Calculated properties

Compound  Space group  Case  Theory  Remark  Isotropic ⁹¹Zr hyperfine coupling a [MHz]
monoclinic zirconia  -  Zr-site Os (OsZr), charge 0, spin 1, about C1 symmetry, nucleus: Zr with 7 O at 2.05 to 2.26 Å, 3.19 Å from the atom with the most spin  DD-PBE0 on HSE06 geometries  hardly checked against measurements for such a metal; the isotropic part is numerically unsure by about 3 MHz; the isotropic part lacks core polarization  -10.6
ordered Hf0.5Zr0.5O2  Pc, no. 7  W–C defect pair (WHf–CO), polar orthorhombic phase, Hf and Zr in alternate (001) planes, charge -1, spin 1/2, on the O site with 1 Hf and 2 Zr at a mean 2.11 Å, about C1 symmetry, nucleus: Zr with 6 O at 2.05 to 2.25 Å and 1 C at 2.22 Å, 3.17 Å from the atom with the most spin  r2SCAN on HSE06 geometries  hardly checked against measurements for such a metal; the isotropic part is numerically unsure by about 3 MHz; the isotropic part lacks core polarization; in a test radical the isotropic part was over 25% off the all-electron value  8.67